DFT results

BaZn2(AsO4)2 (R-3) was studied in r2SCAN meta-GGA (remark: without LO-TO splitting), where its top optical phonon equals 904 cm-1. Within r²SCAN+U, nickelous sulfate (NiSO4) (Cmcm) (remark: without LO-TO splitting) is found to have a top optical phonon of 1264 cm-1. MnIn2HfO6 (R3) was studied in r²SCAN+U (remark: without LO-TO splitting), where its top optical phonon equals 656 cm-1. CaY2PtO6 (calcium yttrium platinum oxide) (P2_1/c) was studied in r2SCAN meta-GGA (remark: without LO-TO splitting), where its top optical phonon equals 666 cm-1.